Calculated properties

silylation channel of the gas-phase HfF₄ + SiH₄ reaction leading to Hf(SiH₃)F₃ + HF; CCSD(T)//ωB97X-D3(BJ) (remark: not checked against measurements); 298 K reaction enthalpy: 219.1 kJ/mol
gas-phase reaction La(iPrCp)3 + H2O → La(iPrCp)2(OH) + iPrCpH; ωB97M(2)//PBE0-D3(BJ) (remark: not checked against measurements); ΔH_298K for the reaction: 56.9 kJ/mol
gas-phase reaction BMe3 + H2O → BMe2(OH) + CH4; r2SCAN-D4//PBE0-D3(BJ); ΔH_298K for the reaction: -137.4 kJ/mol
silylation channel of the gas-phase RuOF₄ + SiH₄ reaction leading to RuO(SiH₃)F₃ + HF; r2SCAN-D4//ωB97X-D3(BJ) (remark: not checked against measurements; a species has a lower, rearranged form); 298 K reaction enthalpy: -72.3 kJ/mol